r²SCAN predicts that ThCo2Sn2 (100) (P4/nmm, #129) (ThCo2Sn2 termination above ThCo2Sn2) has a site-projected magnetic moment of the outermost Co atoms of 1.65 μ_B. r²SCAN gives Ca2RuO4 (11-1) (P2_1/c, #14) (O termination above Ca) a site-projected magnetic moment of the outermost Ru atoms of 1.11 μ_B. r²SCAN+U gives Ba2CrO4 (101) (Pnma, #62) (2 O termination above Ba) a site-projected magnetic moment of the outermost Cr atoms of 1.47 μ_B. r²SCAN predicts that the (010) surface of Ca2InOsO6 (P21/c) (ending in O over O) has a site-projected magnetic moment of the outermost Os atoms of 0.59 μ_B. r²SCAN+U predicts that normal spinel MnGa2O4 (100) (half a plane of Mn termination above 2 O) has a site-projected magnetic moment of the outermost Mn atoms of 4.02 μ_B. r²SCAN predicts that the (001) surface of Ba2AgTeO6 (I4/m) (ending in half a plane of Ba over O) has a site-projected magnetic moment of the outermost Ag atoms of 0.00 μ_B. r²SCAN predicts that Eu5Sn3H (102) (I4/mcm, #140) (Eu termination above Sn) has a site-projected magnetic moment of the outermost Eu atoms of 6.95 μ_B. r²SCAN gives the (101) surface of ErFe2Ge2 (I4/mmm) (ending in half a plane of Er over Fe) (remark: 4f moments left out) a site-projected magnetic moment of the outermost Fe atoms of 2.59 μ_B. r²SCAN+U predicts that LaMoO4 (110) (C2/c, #15) (La termination above O) has a site-projected magnetic moment of the outermost Mo atoms of 0.45 μ_B. r²SCAN gives YMnRuGe2 (001) (I-4m2, #119) (half a plane of Y termination above Ge) a site-projected magnetic moment of the outermost Mn atoms of 3.35 μ_B. r²SCAN gives Gd2Ti2O7 (111) (C2/m, #12) (O termination above GdO) a site-projected magnetic moment of the outermost Gd atoms of 6.82 μ_B. r²SCAN predicts that TmMn2 (0001) (P6_3/mmc, #194) (half a plane of Mn termination above Tm) (remark: 4f moments left out) has a site-projected magnetic moment of the outermost Mn atoms of 4.02 μ_B. r²SCAN+U gives a (100)-oriented surface of ferropseudobrookite (FeTi2O5) (FeTi2O5 termination above FeTi2O5) a site-projected magnetic moment of the outermost Fe atoms of 3.35 μ_B. r²SCAN predicts that YFe2Ge2 (101) (I4/mmm, #139) (half a plane of Y termination above Fe) has a site-projected magnetic moment of the outermost Fe atoms of 2.61 μ_B. r²SCAN gives NiPt4 (110) (I4/m, #87) (half a plane of Ni termination above Pt) a site-projected magnetic moment of the outermost Ni atoms of 1.14 μ_B and a site-projected magnetic moment of the outermost Pt atoms of 0.28 μ_B. r²SCAN gives the (110) surface of TiW (Fd-3m) (ending in TiW over TiW) a site-projected magnetic moment of the outermost Ti atoms of 0.97 μ_B. r²SCAN gives In6IrO12 (10-11) (R-3, #148) (InO2 termination above In) a site-projected magnetic moment of the outermost Ir atoms of 1.07 μ_B. r²SCAN gives the (20-1) surface of FeTi4S8 (C2/m) (ending in half a plane of Fe over 4 S) a site-projected magnetic moment of the outermost Fe atoms of 2.92 μ_B. r²SCAN gives Mn2Co4GaSi (11-20) (R-3m, #166) (Mn2Co4GaSi termination above Mn2Co4GaSi) a site-projected magnetic moment of the outermost Co atoms of 1.44 μ_B and a site-projected magnetic moment of the outermost Mn atoms of 3.53 μ_B. r²SCAN gives KCr5S8 (91-1) (C2/m, #12) (KCr5S8 termination above KCr5S8) a site-projected magnetic moment of the outermost Cr atoms of 2.52 μ_B. r²SCAN predicts that TiV2N (001) (P4/nmm, #129) (TiN termination above V) has a site-projected magnetic moment of the outermost V atoms of 1.15 μ_B. r²SCAN predicts that rhombohedral GdOF (10-11) (F termination above Gd) has a site-projected magnetic moment of the outermost Gd atoms of 6.80 μ_B. r²SCAN+U predicts that the (011) surface of Zn2Ni11O13 (Immm) (ending in half a plane of Ni over O, Ni, O, Zn, O, Ni, O, Ni, O, Ni, O and Ni) has a site-projected magnetic moment of the outermost Ni atoms of 1.52 μ_B. r²SCAN+U+rVV10 predicts that CrF4 (310) (C2/c, #15) (F termination above F and 2 F) has a site-projected magnetic moment of the outermost Cr atoms of 1.53 μ_B. r²SCAN predicts that tetragonal Sr2FeReO6 (101) (half a plane of Fe termination above O) has a site-projected magnetic moment of the outermost Fe atoms of 2.97 μ_B and a site-projected magnetic moment of the outermost Re atoms of 0.42 μ_B. r²SCAN+U gives the (001) surface of Cu2NiO3 (Pmmn) (ending in Ni over O and 2 Cu) a site-projected magnetic moment of the outermost Ni atoms of 1.58 μ_B and a site-projected magnetic moment of the outermost Cu atoms of 0.56 μ_B. r²SCAN predicts that EuCu4Al8 (110) (I4/mmm, #139) (half a plane of EuCu2 termination above 2 Al) has a site-projected magnetic moment of the outermost Eu atoms of 6.89 μ_B. r²SCAN predicts that the (010) surface of Fe10Si (C2/m) (ending in Fe10Si over Fe10Si) has a site-projected magnetic moment of the outermost Fe atoms of 2.87 μ_B. r²SCAN predicts that CaFe2As2 (103) (I4/mmm, #139) (Fe termination above As) has a site-projected magnetic moment of the outermost Fe atoms of 2.91 μ_B. r²SCAN gives NbCo2B (011) (P2_1/c, #14) (B termination above Co) a site-projected magnetic moment of the outermost Co atoms of 1.45 μ_B. r²SCAN gives LaFeSi (001) (P4/nmm, #129) (La termination above Si) a site-projected magnetic moment of the outermost Fe atoms of 2.30 μ_B. r²SCAN gives MnAu4 (121) (I4/m, #87) (MnAu4 termination above MnAu4) a site-projected magnetic moment of the outermost Mn atoms of 4.40 μ_B.